First-principles data

r²SCAN-L predicts that Au substituting for Co in FeCo2Ga in Fm-3m (1 in 16) has an electronic density of states near the Fermi level (within about 0.4 eV) of 0.350 states/eV per atom, a spin polarization near E_F of 4.19 %, a total magnetization of the cell of 42 Bohr magnetons and a maximum local spin moment of 2.859 Bohr magnetons.

r2SCAN gives Zr5Ni2 in C2/c an electronic density of states near the Fermi level (within about 0.4 eV) of 1.072 states/eV per atom.